First-principles data

Task: estimate the GGA-PBEsol result for tetragonal Al<sub>5</sub>Mn<sub>3</sub> (space group P4/mmm, #123) (remark: without LO-TO splitting).
Answer: highest phonon wavenumber at q = 0 (without LO–TO splitting) 400 cm^-1

Q: What does GGA-PBEsol give for KInPo (space group P21/m) (remark: without LO-TO splitting)?
A: The highest phonon wavenumber at q = 0 (without LO–TO splitting) is 165 cm^-1.